Sb2AsSe2 in C2/m, at 300 K | r²SCAN+rVV10 | κ_lat (a axis) 0.79 W m-1 K-1 | b-axis lattice thermal conductivity 3.6 W m-1 K-1 | LTC along the c-axis 1.0 W m-1 K-1